[DFT (r2SCAN)] Li₃TmBi₂Se₆ (lithium thulium bismuth selenide) [C2/m, #12]: number of 5d electrons per thulium atom in filled states = 1.8, number of 6s electrons per bismuth atom in filled states = 2.0, Bi 6s-band center vs. VBM (occupied states) = -10.10 eV, number of 6p electrons per bismuth atom in filled states = 2.2, number of 4p electrons per selenium atom in filled states = 4.8, Se 4p-band center vs. VBM (occupied states) = -2.15 eV
[DFT (r2SCAN)] V₆InGe (vanadium indium germanide) [Pm3̄, #200]: number of 3d electrons per vanadium atom in filled states = 3.9, V 3d-band center vs. EF (occupied states) = -1.49 eV, number of 5s electrons per indium atom in filled states = 1.2, In 5s-band center vs. EF (occupied states) = -6.85 eV, number of 5p electrons per indium atom in filled states = 2.8, In 5p-band center vs. EF (occupied states) = -2.78 eV
[DFT (r2SCAN)] AgPbF₆ (silver lead fluoride) [P1̄, #2]: number of 4d electrons per silver atom in filled states = 9.2, Ag 4d-band center vs. VBM (occupied states) = -2.21 eV, number of 6s electrons per lead atom in filled states = 0.8, Pb 6s-band center vs. VBM (occupied states) = -7.45 eV, number of 6p electrons per lead atom in filled states = 0.6, Pb 6p-band center vs. VBM (occupied states) = -4.14 eV
[DFT (r2SCAN)] Ti₄InN (titanium indium nitride) [Cmcm, #63]: number of 3d electrons per titanium atom in filled states = 2.8, Ti 3d-band center vs. EF (occupied states) = -1.64 eV, number of 5s electrons per indium atom in filled states = 1.2, In 5s-band center vs. EF (occupied states) = -6.62 eV, number of 5p electrons per indium atom in filled states = 2.7, In 5p-band center vs. EF (occupied states) = -2.57 eV
[DFT (r2SCAN)] Tb(HCO2)3 [R3m]: number of 2p electrons per oxygen atom in filled states = 4.7, O 2p-band center vs. VBM (occupied states) = -3.20 eV
[DFT (r2SCAN)] intermetallic NdCo₂In [Pmma, #51]: number of 5p electrons per indium atom in filled states = 2.3, In 5p-band center vs. EF (occupied states) = -2.42 eV
[DFT (r2SCAN)] Nb₃CrGa₂C₂ (niobium chromium gallium carbide) [P3m1, #156]: number of 4d electrons per niobium atom in filled states = 4.1, Nb 4d-band center vs. EF (occupied states) = -3.26 eV, number of 3d electrons per chromium atom in filled states = 4.9, Cr 3d-band center vs. EF (occupied states) = -2.49 eV, number of 4s electrons per gallium atom in filled states = 1.1, Ga 4s-band center vs. EF (occupied states) = -6.37 eV
[DFT (r2SCAN)] intermetallic CaThGa₃ [Cmcm, #63]: number of 6d electrons per thorium atom in filled states = 2.8, Th 6d-band center vs. EF (occupied states) = -1.95 eV, number of 5f electrons per thorium atom in filled states = 0.4, Th 5f-band center vs. EF (occupied states) = -1.49 eV, number of 4s electrons per gallium atom in filled states = 1.1, Ga 4s-band center vs. EF (occupied states) = -6.54 eV
[r2SCAN+rVV10] Y₄RhTe₃ (yttrium rhodium telluride) [P2/c, #13]: number of 5p electrons per tellurium atom in filled states = 4.6, Te 5p-band center vs. EF (occupied states) = -3.86 eV
[r2SCAN+U] BaDy₂CoO₅ (barium dysprosium cobalt oxide) [Immm, #71]: number of 2p electrons per oxygen atom in filled states = 5.1, O 2p-band center vs. VBM (occupied states) = -2.83 eV
[r2SCAN+U] KNiPO4·H2O [Pmn21]: number of 3p electrons per potassium atom in filled states = 6.0, K 3p-band center vs. VBM (occupied states) = -11.57 eV, number of 3d electrons per nickel atom in filled states = 8.2, Ni 3d-band center vs. VBM (occupied states) = -2.32 eV, number of 1s electrons per hydrogen atom in filled states = 0.4, H 1s-band center vs. VBM (occupied states) = -7.67 eV
[DFT (r2SCAN)] intermetallic SrAg₆Ga₂ [P4/mmm, #123]: number of 4d electrons per silver atom in filled states = 9.8, Ag 4d-band center vs. EF (occupied states) = -4.88 eV, number of 4s electrons per gallium atom in filled states = 1.4, Ga 4s-band center vs. EF (occupied states) = -6.60 eV, number of 4p electrons per gallium atom in filled states = 2.7, Ga 4p-band center vs. EF (occupied states) = -2.46 eV
[DFT (r2SCAN)] Hf4RhIn [P4/mmm]: number of 5d electrons per hafnium atom in filled states = 3.0, Hf 5d-band center vs. EF (occupied states) = -1.96 eV, number of 4d electrons per rhodium atom in filled states = 8.3, Rh 4d-band center vs. EF (occupied states) = -3.18 eV, number of 5s electrons per indium atom in filled states = 1.1, In 5s-band center vs. EF (occupied states) = -6.34 eV
[DFT (r2SCAN)] La8FeIn2 [C2/m]: number of 5d electrons per lanthanum atom in filled states = 2.3, La 5d-band center vs. EF (occupied states) = -1.26 eV, number of 4f electrons per lanthanum atom in filled states = 0.1, La 4f-band center vs. EF (occupied states) = -0.90 eV, number of 3d electrons per iron atom in filled states = 6.8, Fe 3d-band center vs. EF (occupied states) = -1.80 eV
[DFT (r2SCAN)] KNpO₄ (potassium neptunium oxide) [P2₁/c, #14]: number of 2p electrons per oxygen atom in filled states = 4.4, O 2p-band center vs. VBM (occupied states) = -2.24 eV
[DFT (r2SCAN)] Ba2ZnSn2 [C2/m]: number of 5p electrons per tin atom in filled states = 3.8, Sn 5p-band center vs. EF (occupied states) = -1.95 eV